DFT results

HSE06 gives a (01-12)-oriented surface of BaAg₆F₁₂ (R-3m) (terminated by 2 F (out of AgF₂), with Ag (out of AgF₂) and 2 F beneath, from the bulk band edges) an EA of 6.72 eV. r2SCAN predicts that a (010)-oriented surface of Cu₂MgSiS₄ (Pmn2₁) (terminated by 2 S, with 2 Cu beneath, from the bulk band edges) has an EA of 3.03 eV. HSE06 predicts that a (210)-oriented surface of LiCaSb (Pnma) (Sb-terminated, with Ca beneath, from the bulk band edges) has an EA of 2.89 eV. HSE06 predicts that a (101)-oriented surface of Sr₄AlTaO₈ (Cmmm) (Sr₄AlTaO₈-terminated, with Sr₄AlTaO₈ beneath, from the bulk band edges) has an EA of 0.19 eV. HSE06 predicts that a (110)-oriented surface of CaB₃O₅(OH) (Pna2₁) (H-terminated, with O and H beneath, from the bulk band edges) has an EA of 0.70 eV. r2SCAN+U gives a (110)-oriented surface of Sc₃WO₇ (C222₁) (terminated by a half layer of O, with 2 O and 2 Sc beneath, from the bulk band edges) an EA of 3.61 eV. HSE06 predicts that a (100)-oriented surface of ordered Hf₀.₅Zr₀.₅Se₂ (C2/m) (terminated by 2 Se, with HfZr beneath, from the bulk band edges) has an EA of 5.15 eV. r2SCAN+U gives the (0001) surface of BaMnIrO6 (P312) (ending in half a plane of Ba over 3 O, from the bulk band edges) an EA of 2.51 eV. r2SCAN predicts that a (100)-oriented surface of half-Heusler ScPtSb (F-43m) (Pt-terminated, with ScSb beneath, from the bulk band edges) has an EA of 3.51 eV. HSE06 gives a (100)-oriented surface of Au₂S (Pn-3m) (terminated by a half layer of Au, with S beneath, from the bulk band edges) an EA of 4.07 eV. r2SCAN+rVV10 predicts that a (001)-oriented surface of Sr₃AlAs₃ (Cmce) (Sr-terminated, with 2 Sr beneath, from the bulk band edges) has an EA of 2.27 eV. r2SCAN gives a (100)-oriented surface of Ba₉Ge₄O (I4/m) (BaO-terminated, with Ge beneath, from the bulk band edges) an EA of 2.01 eV. r2SCAN+rVV10 gives the (001) surface of C2H2AgClN2S2 (P212121) (ending in S over Ag, from the bulk band edges) an EA of 3.40 eV. r2SCAN predicts that a (10-10)-oriented surface of Sm₂O₂Se (P-3m1) (terminated by a half layer of Se, with SmO beneath, from the bulk band edges) (remark: 4f levels left out) has an EA of 3.25 eV. r2SCAN gives a (110)-oriented surface of CdGeAsP (I2₁2₁2₁) (P-terminated, with CdGe beneath, from the bulk band edges) an EA of 4.50 eV. r2SCAN+rVV10 gives a (0001)-oriented surface of MgSb₄Te₇ (P-3m1) (Te-terminated, with Sb, Te and Mg beneath, from the bulk band edges) an EA of 4.18 eV. HSE06 gives a (01-12)-oriented surface of In₂(CN₂)₃ (R-3c) (N-terminated, with C beneath, from the bulk band edges) an EA of 3.89 eV. r2SCAN predicts that a (100)-oriented surface of cubic ZrV₂O₇ (Pa-3) (O-terminated, with V beneath, from the bulk band edges) has an EA of 6.19 eV. r2SCAN gives the (101) surface of Cu2InAlS4 (I-4) (ending in Cu over S, from the bulk band edges) an EA of 4.22 eV. r2SCAN gives a (100)-oriented surface of Pr₃RuO₇ (Amm2) (Pr₂O₃-terminated, with 2 O beneath, from the bulk band edges) (remark: 4f levels left out) an EA of 2.91 eV. HSE06 gives the (101) surface of AgInTeS (I212121) (ending in Ag over S, from the bulk band edges) an EA of 4.66 eV. r2SCAN gives the (001) surface of KCu2(SO4)2(OH)2 (C2/m) (ending in half a plane of KO2 over S, from the bulk band edges) an EA of 5.97 eV. r2SCAN gives a (31-1)-oriented surface of Zn₂MnPd₂O₈ (C2/m) (O-terminated, with O and PdO beneath, from the bulk band edges) an EA of 5.40 eV. r2SCAN+rVV10 predicts that a (101)-oriented surface of ZnIn₂SnAs₄ (I-42m) (terminated by a half layer of Zn, with As beneath, from the bulk band edges) has an EA of 4.78 eV. r2SCAN gives a (010)-oriented surface of Mg₂C₃ (C2/m) (Mg₂C₃-terminated, with Mg₂C₃ beneath, from the bulk band edges) an EA of 2.33 eV. r2SCAN predicts that a (010)-oriented surface of CaAlO(BO₃) (Ccc2) (O-terminated, with Ca beneath, from the bulk band edges) has an EA of 1.15 eV. r2SCAN predicts that a (010)-oriented surface of ordered Mg₀.₅Zn₀.₅O (Pna2₁) (MgZnO₂-terminated, with MgZnO₂, pattern: 1 of 2 that end so beneath, from the bulk band edges) has an EA of 3.40 eV. r2SCAN+rVV10 gives a (001)-oriented surface of ZnIn₂Te₃Se (P1) (terminated by a half layer of In, with 2 Te beneath, from the bulk band edges) an EA of 3.80 eV. HSE06 predicts that the (110) surface of ZnBeS2 (Pna21) (ending in ZnS over ZnS, from the bulk band edges) has an EA of 2.07 eV. r2SCAN+rVV10 predicts that a (001)-oriented surface of PtSe₂ (Pbca) (Se-terminated, with Pt beneath, from the bulk band edges) has an EA of 4.19 eV. HSE06 gives a (31-3)-oriented surface of La₂Ti₃O₉ (C2/m) (terminated by a half layer of O, with La₂Ti₃O₃ beneath, from the bulk band edges) an EA of 3.92 eV. HSE06 gives a (001)-oriented surface of MnTi₂O₄ (I4₁/a) (Mn-terminated, with 2 O beneath, from the bulk band edges) an EA of 3.23 eV.